Calculations on the reaction O-H* + SiH3(NSi2H6) → O-SiH2(NSi2H6)* + H2 on methylated amorphous SiO₂ with 2.8 × 10¹⁴ Si-CH₃/cm² and 1.4 × 10¹⁴ OH/cm² (SiOCH model) (1.45 nm² cell) with HSE06-D3(BJ)//r²SCAN+rVV10 (remark: r2SCAN+rVV10 missed its lab check on barriers; one patch of a glass that a learned potential made; the slab may have a lower form) yield a ΔE‡ (from the adsorbed state) of 1.48 eV and an apparent activation energy relative to the separated reactants of 0.75 eV. With r²SCAN+rVV10, we obtain for wurtzite GaN with 8.33% Gd on the cation sublattice ((0001) film at +1% biaxial strain, one quasi-random Ga44Gd4N48 cell, lowest unconstrained path found for polarization reversal in 48 formula units) (remark: 4f levels left out) a volume per cation at the transition state of 24.33 Å^3, a c/a ratio at the saddle point of 1.611 and a calculated band-gap energy (at the transition state) of 2.0 eV.